First-principles data

Within CCSD(T)//ωB97X-D3(BJ), the gas-phase ion-pair formation e⁻ + InMe(AsH3) → In(AsH3)⁺ + CH3⁻ + e⁻ (remark: not checked against measurements) is found to have a thermodynamic threshold energy at 0 K of 7.47 eV.
Within PBE0-D3(BJ)//ωB97X-D3(BJ), the gas-phase ion-pair formation e⁻ + BMe2(NHMe) → BMe2⁺ + NHMe⁻ + e⁻ (remark: not checked against measurements) is found to have a thermodynamic threshold energy at 0 K of 11.21 eV.
the gas-phase ion-pair formation e⁻ + Si(NMe2)(OH) → Si(NMe2)⁺ + OH⁻ + e⁻ was studied in ωB97M-V//ωB97X-D3(BJ) (remark: not checked against measurements), where its thermodynamic threshold energy at 0 K equals 9.73 eV.
Within PBE0-D3(BJ)//ωB97X-D3(BJ), the dissociative attachment of a free electron to C2H3 (gas phase, products CH2C⁻ and H) (parent molecule: vinyl radical) (remark: not checked against measurements) is found to have a thermodynamic threshold energy at 0 K of 2.88 eV.
Within PBE0-D3(BJ)//ωB97X-D3(BJ), the gas-phase dissociative electron attachment e⁻ + BF3(OH2) → BF2(OH2)⁻ (as loosely held pieces) + F (remark: not checked against measurements) is found to have a thermodynamic threshold energy at 0 K of 5.76 eV.
the electron-induced heterolytic cleavage CoFCl → CoF⁺ + Cl⁻ in the gas phase was studied in B2GP-PLYP-D3(BJ)//ωB97X-D3(BJ) (remark: not checked against measurements), where its thermodynamic threshold energy at 0 K equals 9.42 eV.
Within PBE0-D3(BJ)//ωB97X-D3(BJ), the dissociative attachment of a free electron to CBr3I (gas phase, products CBr2I⁻ and Br) (remark: not checked against measurements) is found to have a thermodynamic threshold energy at 0 K of -0.08 eV.
Within ωB97M-V//ωB97X-D3(BJ), the reaction C6F14(g) + e⁻ → CF3CF2CFCF2CF2CF3⁺(g, rearranged) + F⁻(g) + e⁻ (parent molecule: perfluorohexane) (remark: not checked against measurements) is found to have a thermodynamic threshold energy at 0 K of 10.72 eV.
Within ωB97M-V//ωB97X-D3(BJ), the gas-phase ion-pair formation e⁻ + SnMeBr2 → SnMeBr⁺ + Br⁻ + e⁻ (remark: not checked against measurements) is found to have a thermodynamic threshold energy at 0 K of 7.14 eV.
Within B2GP-PLYP-D3(BJ)//ωB97X-D3(BJ), the gas-phase dipolar dissociation e⁻ + Fe(CO)3(NH3) → Fe(CO)2(NH3)⁻ + CO⁺ + e⁻ (remark: not checked against measurements; spin-contaminated; a ground state's spin is unsure) is found to have a thermodynamic threshold energy at 0 K of 15.64 eV.
the gas-phase dissociative electron attachment e⁻ + ZrCl3(OMe) → ZrCl2(OMe) + Cl⁻ was studied in CCSD(T)//ωB97X-D3(BJ) (remark: not checked against measurements), where its thermodynamic threshold energy at 0 K equals 1.47 eV.
the gas-phase dissociative electron attachment e⁻ + MoCp(OMe) → Mo(OMe) + Cp⁻ was studied in PBE0-D3(BJ)//ωB97X-D3(BJ) (remark: not checked against measurements), where its thermodynamic threshold energy at 0 K equals 2.33 eV.